Simulation summary

Crystal & Symmetry & Case & Theory & Energy of formation of singly positively charged hydrogen with the Fermi energy at the hydrogen donor level [eV] \\
\hline
Ga3O5Rb & R-3c, no. 167 & H interstitial (H_i) & derived from HSE06, and from a hydrogen-like model (on r2SCAN's band mass), and from the study of a defect (r2SCAN, against HSE06's band edges) & 2.32 \\